HSE06 hybrid DFT run on Mg2Sc3Ni3 (space group P63/mcm), Mn substituting for Ni, 1 in 12 finished: substitution energy E_sub = 1.48 eV
SG4 run on Sc2S3 (space group No. 70), In_Sc (site 2 of 2), 1 of 16 replaced finished: substitution energy E_sub = 3.88 eV
GGA-PBEsol run on IrO2 (space group Pa-3), N substituting for O, 1 in 16 finished: substitution energy E_sub = 1.65 eV
PET-OMAD-S (machine-learned potential) run on CaRh2Ge2 (space group No. 139), Hf_Ca, 1 of 5 replaced finished: substitution energy E_sub = 1.22 eV
HSE06 hybrid DFT run on Pd3Te4 (space group No. 12), Se_Te (4-fold site), 1 of 16 replaced (remark: doubtful: it includes the strain energy of another functional's geometry) finished: substitution energy E_sub = 0.28 eV
PET-OMat-S (machine-learned potential) run on La3MnAlS7 (space group No. 173), Zn_Mn, 1 of 4 replaced (remark: not the ground state) finished: substitution energy E_sub = 0.00 eV
GGA-PBEsol run on RuAg2Zn5 (space group No. 12), Cu_Zn (next to 4 Ru and 8 Zn), 1 of 20 replaced finished: substitution energy E_sub = -0.04 eV
DFT-LDA run on Zr5Ge3O (space group No. 162), Pb_Zr (8-fold site), 1 of 30 replaced (remark: doubtful: it includes the strain energy of another functional's geometry) finished: substitution energy E_sub = 3.67 eV
r2SCAN meta-GGA run on Au5InGe (space group No. 123), Sn_In, 1 of 4 replaced finished: substitution energy E_sub = 0.56 eV
r2SCAN meta-GGA run on BaPtCu (space group No. 187), Sr_Ba, 1 of 8 replaced finished: substitution energy E_sub = -0.04 eV
MACE-MPA-0 (machine-learned potential) run on LaPd4ZnAl2 (space group No. 166), Ga_Zn, 1 of 4 replaced finished: substitution energy E_sub = -0.10 eV
TM run on Cd4Zn4S7Te (space group No. 6), Li_Zn (site 1 of 4), 1 of 8 replaced (remark: doubtful: it includes the strain energy of another functional's geometry) finished: substitution energy E_sub = -0.47 eV